| crystal | case | method | smallest eigenvalue of the on-site force-constant matrix of Fe [eV/Å²] | intermediate principal on-site spring constant k_mid of iron [eV/Å²] | Fe self-force constant along the stiffest principal axis [eV/Å²] |
|---|---|---|---|---|---|
| 4H-silicon carbide | interstitial Fe, polytype 4H, total charge Q = +2 | DFT-r2SCAN | 22.5 | 28.2 | 28.2 |